Task: estimate the r2SCAN on r2SCAN+rVV10 geometries result for a surface Hf atom (bonded to 5 O and F, and to N of the adsorbate; 3.4 Å below the adsorbate-free surface's top heavy atom) beside intact adsorbed SiMe2(NMe2)2 on non-crystalline HfO2 carrying 6.7 fluorine atoms per nm² of surface (surface concentration Γ = 0.84 nm⁻²) (remark: one small patch, and a learned potential made the glass; the surface is metastable, as it has a lower form).
Answer: ground-state Bader charge of Hf 2.64 e and Bader charge on Hf in the core-hole state, including the charge of the hole 2.77 e